crystal; system; theory; remark; ΔE relative to R3m [meV atom⁻¹]
2H-SiC; started as wurtzite; DFT-PBE; doubtful: it includes the strain energy of another functional's geometry; 4.45